* N on O's site in amorphous In-Ga-Zn oxide (In:Ga:Zn = 3:1:2), at an O site originally bonded to In at 2.10 Å, In at 2.18 Å, In at 2.21 Å, In at 2.27 Å: HSE (remark: a learned potential made the glass; not checked against measurements, and a related check on crystals missed; a single hole may be bound too weakly; one site in one model) charge-state transition level (0/-1) under the CBM 0.82 eV, charge-state transition level (0/-1) referenced to the VBM 1.41 eV
* cubic diamond (C), substitutional yttrium, -1 charge state, 1 × 10²⁰ defects per cm³, excluding phonon scattering by free carriers: HSE06 (partly with r2SCAN force constants) + T-matrix and Boltzmann transport (remark: the same calculation in r2SCAN missed its lab check on dopants that give free carriers; from a small supercell, whose images affect the defect strongly) relative reduction in κph (300 K) 84 %, added lattice thermal resistivity Δ(1/κL) at room temperature 2.0 m K/kW